Computed values

compound  symmetry  system  functional  remark  electron effective mass [m_e]
Sc₂InAlN₄  #166  +2.4% biaxial (0001) strain at constant perpendicular cell length  PBEsol  -  0.54
CsPbFBr₂  #123  ε_[110] = -2.25%, uniaxial  rev-vdW-DF2  -  0.26
YScInN₃  #6  -  r²SCAN  -  0.49
thortveitite (Sc2Si2O7)  C2/m  -1% biaxial strain in the (001) plane  PBEsol  -  1.92
YSc₂InN₄  #119  -  LAK  -  0.37
ordered Sn₀.₅Si₀.₅C  #160  -  PBEsol  -  0.31
rock-salt RbF  #225  -1% equibiaxial strain in (110)  PBEsol  -  0.48
WCrO₆  #38  -  r2SCAN+rVV10  -  0.60
La₂ScAlO₆  #87  +0.8% equibiaxial strain in (001)  PBEsol  -  0.69
HfZr₂GeO₈  #44  -  PBE  -  0.64
ordered Ge₀.₃Si₀.₇  #8  -  GFN1-xTB (tight binding)  -  0.33
ordered In₁.₅Al₀.₅O₃  #146  +2.4% biaxial (0001) strain at constant perpendicular cell length  PBE  -  0.17
ScCu3Se3  R-3  -  r²SCAN  -  1.04
WMo3S8  P-6m2  -1.5% uniaxial strain along [11-20]  GFN1-xTB (tight binding)  doubtful  0.98
MgGeN₂  #156  -  PBEsol  doubtful: the gap is so narrow that the bands may be inverted  0.10
YLuSc2O6  P-6m2  -  PBE  -  0.91